{"compound": "Al2S3", "space_group": "R-3", "observed": "Al2S3 (P61): band gap = 4.1 eV", "method": "hybrid DFT (HSE06)", "calculated smallest direct gap [eV]": 3.396}
{"compound": "Bi2Te2O7", "space_group": "C2/m", "method": "DFT (r2SCAN)", "remark": "without LO-TO splitting", "maximum zone-center phonon frequency (no LO-TO splitting) [cm^-1]": 713}